{"compound": "Ni4GeSi3", "space_group": "Pm, #6", "system": "point defect Co_Ni (site 3 of 4), 1 in 16", "method": "PBE", "density of states within about 0.4 eV of the Fermi energy [states/eV per atom]": 0.289}
{"compound": "tantalum lead sulfide TaPbS2", "space_group": "P63/mmc, #194", "system": "point defect Nb_Ta, 25% Nb", "method": "revPBE", "remark": "doubtful: differences from other cells or methods may come from unequal k-meshes, smearings or other settings", "density of states within about 0.4 eV of the Fermi energy [states/eV per atom]": 0.328}
{"compound": "zirconium tantalum carbide ZrTa3C4", "space_group": "Pm-3m, #221", "system": "point defect B_C (next to 4 Ta and 2 Zr), 1 in 16", "method": "PBEsol", "remark": "doubtful", "density of states within about 0.4 eV of the Fermi energy [states/eV per atom]": 0.297}
{"compound": "HfTaC2", "space_group": "R-3m", "method": "PBE", "density of states within about 0.4 eV of the Fermi energy [states/eV per atom]": 0.262}
{"compound": "tantalum tungsten molybdenum phosphide Ta2WMoP4", "space_group": "Amm2, #38", "system": "point defect C_i (q = 0), 24-atom cell", "method": "r²SCAN+D3(BJ)-ATM", "density of states within about 0.4 eV of the Fermi energy [states/eV per atom]": 0.303}
{"compound": "lautite (CuAsS)", "system": "point defect S_Cu (q = 0), 24-atom cell", "method": "LDA", "density of states within about 0.4 eV of the Fermi energy [states/eV per atom]": 0.259}
{"compound": "Ta5NbN6", "space_group": "Pm", "system": "neutral Nb-on-Ta antisite (site 5 of 5), 24-atom cell", "method": "r²SCAN", "density of states within about 0.4 eV of the Fermi energy [states/eV per atom]": 0.104}
{"compound": "palladium selenide PdSe2", "space_group": "Pbca, #61", "system": "point defect Bi_Se, 1 in 16", "method": "r²SCAN", "density of states within about 0.4 eV of the Fermi energy [states/eV per atom]": 0.518}
{"compound": "nickel iridium silicide Ni3IrSi4", "space_group": "Pm, #6", "system": "point defect As_Si (site 4 of 4), 1 in 16", "method": "RPBE", "density of states within about 0.4 eV of the Fermi energy [states/eV per atom]": 0.304}
{"compound": "ZrSSe", "space_group": "P-6m2, #187", "system": "point defect Vac_Zr (q = 0) (next to 6 S), 24-atom cell", "method": "optB88-vdW", "density of states within about 0.4 eV of the Fermi energy [states/eV per atom]": 0.376}
{"compound": "Ge3C", "space_group": "P3m1, #156", "method": "AM05", "remark": "doubtful", "density of states within about 0.4 eV of the Fermi energy [states/eV per atom]": 0.161}
{"compound": "strontium titanium ruthenium oxide Sr2TiRuO6", "space_group": "P4/mmm, #123", "system": "point defect N_O (next to 2 Ru), 16.7% N", "method": "AM05", "density of states within about 0.4 eV of the Fermi energy [states/eV per atom]": 0.282}
{"compound": "Hf2ZrSe4Te2", "space_group": "P3m1, #156", "system": "point defect P_Se (site 4 of 4), 1 in 16", "method": "rev-vdW-DF2", "density of states within about 0.4 eV of the Fermi energy [states/eV per atom]": 0.237}
{"compound": "PtBi2", "space_group": "P31m", "system": "Sb substituting for Bi (site 1 of 3), 1 in 18", "method": "PBE", "density of states within about 0.4 eV of the Fermi energy [states/eV per atom]": 0.432}
{"compound": "calcium palladium silicide CaPd2Si2", "space_group": "I4/mmm, #139", "system": "point defect Vac_Si (q = 0), 25-atom cell", "method": "TPSS", "density of states within about 0.4 eV of the Fermi energy [states/eV per atom]": 0.496}
{"compound": "zirconium titanium silicide ZrTiSi2", "space_group": "Pmn21, #31", "system": "under -3% of biaxial strain in the (001) plane (on the ordered crystal's own axes)", "method": "PBEsol", "density of states within about 0.4 eV of the Fermi energy [states/eV per atom]": 0.365}
{"compound": "Sn2GeSi", "space_group": "P3m1", "method": "r²SCAN", "density of states within about 0.4 eV of the Fermi energy [states/eV per atom]": 0.125}
{"compound": "Co", "space_group": "Fm-3m", "system": "Ni substituting for Co, 12.5% Ni", "method": "PBEsol", "density of states within about 0.4 eV of the Fermi energy [states/eV per atom]": 1.128, "spin polarization ratio near the Fermi energy [%]": -62.55, "total spin moment per cell [μ_B]": 11.96, "maximum site-projected spin moment [μ_B]": 1.631}
{"compound": "palladium germanide Pd2Ge", "space_group": "P31m, #157", "method": "PBEsol", "density of states within about 0.4 eV of the Fermi energy [states/eV per atom]": 0.239}
{"compound": "TaMoSSe3", "space_group": "P3m1, #156", "system": "point defect Vac_Se (q = 0) (site 2 of 3), 24-atom cell", "method": "PBE+D3(BJ)", "remark": "doubtful", "density of states within about 0.4 eV of the Fermi energy [states/eV per atom]": 0.221}
{"compound": "intermetallic CaAg", "space_group": "Cmcm, #63", "system": "point defect Vac_Ca (q = 0), 24-atom cell", "method": "PBEsol", "density of states within about 0.4 eV of the Fermi energy [states/eV per atom]": 0.515}
{"compound": "Hf2NbCN2", "space_group": "P3m1", "system": "neutral C vacancy, 24-atom cell", "method": "r²SCAN", "density of states within about 0.4 eV of the Fermi energy [states/eV per atom]": 0.308}
{"compound": "Fe6AlAsN2", "space_group": "I-42m", "system": "neutral Al-on-Fe antisite (13-fold site), 40-atom cell", "method": "r²SCAN", "density of states within about 0.4 eV of the Fermi energy [states/eV per atom]": 0.684, "spin polarization ratio near the Fermi energy [%]": -41.41, "total spin moment per cell [μ_B]": 43.7, "maximum site-projected spin moment [μ_B]": 2.025}
{"compound": "intermetallic ZrMn4Al8", "space_group": "I4/mmm, #139", "system": "point defect Ga_Al (14-fold site), 6.25% Ga", "method": "TPSS", "density of states within about 0.4 eV of the Fermi energy [states/eV per atom]": 0.618}